Simulation summary

| crystal | symmetry | system | theory | remark | specific surface energy [J m⁻²] |
|---|---|---|---|---|---|
| A15 Ta3Sn (210) | - | - | DFT (r2SCAN) | - | 2.2 |
| Pd3Bi2As (311) | Cmc2_1 | - | DFT (r2SCAN) | - | 0.7 |
| MgH2 | Pbca | (121) surface | DFT (r2SCAN) | - | 0.5 |
| KBa2Al2F11 (001) | I4/mmm | - | DFT (r2SCAN) | - | 0.5 |
| CaMgAl (011) | Imma | - | DFT (r2SCAN) | - | 0.8 |
| Ag3BiTe4 | P2/m | (100) surface | r²SCAN+rVV10 | perhaps lowered by a distortion | 0.4 |
| TmNiC2 (211) | Amm2 | no spin | DFT (r2SCAN) | - | 1.9 |
| Cu2GeTeS2 (13-1) | Cc | - | DFT (r2SCAN) | - | 0.3 |
| V5C2 (100) | C2/c | - | DFT (r2SCAN) | - | 2.9 |
| BaAg2SnS4 (0001) | P3_121 | - | DFT (r2SCAN) | may be polar | 0.8 |
| trigonal Na4Ti5O12 (01-11) | - | - | r²SCAN+rVV10 | - | 1.2 |
| Ca2HfO4 | Pbam | (111) surface | DFT (r2SCAN) | - | 1.2 |